Crystal	Symmetry	Theory	Bulk elastic modulus [GPa]
orthorhombic CoPd11Ti4	Amm2, orthorhombic	PBEsol	207